Calculated properties

At the HSE06 level, rhombohedral Hg3CdBe3S7 in R3m (-1% uniaxial strain along [0001]) shows a calculated band gap of 1.3 eV.
According to HSE06, CaTiN2O8 in C2/m has a calculated band gap of 3.2 eV.
At the GW (G0W0 from HSE06) level, orthorhombic CO in Pnma (at 0.5 GPa) shows a calculated band gap of 11.4 eV.
According to rVV10, α-As (at 1 GPa) has a calculated band gap of 0.0 eV. Experiment gives As (amorphous) at ambient pressure a band gap of 1.18 eV (300 K).
According to QSGW, TiRuAl2 in F-43m (+0.75% biaxial strain in the (111) plane) has a calculated band gap of 0.7 eV.
At the SOGGA level, trigonal GaB2NSb2 in P3m1 shows a calculated band gap of 0.0 eV.
According to DD-PBE0, monoclinic MgSiO3 in P21/c (+1% biaxial strain in the (100) plane) has a calculated band gap of 8.5 eV. Measurements on unstrained MgSiO3 (enstatite, Pbca) find a band gap of 8.8 eV (300 K, normal-incidence specular reflectance).
According to SCAN0, trigonal Bi4Ag2Mg2Sr3 in P-3m1 (-1.2% biaxial strain in the (0001) plane) has a calculated band gap of 0.9 eV.
According to TM, orthorhombic In3Sc4Te in Cmmm has a calculated band gap of 0.0 eV.
According to rVV10, Ta4MoSSe9 in R3m (-1.2% biaxial strain in the (0001) plane) has a calculated band gap of 0.0 eV.
At the HSE06 level, rhombohedral ordered Sr0.25Ca0.75HfSb2 in R-3m (at 6 GPa) shows a calculated band gap of 0.0 eV.
According to HSE06, monoclinic NiNb2As in P21/m has a calculated band gap of 0.0 eV.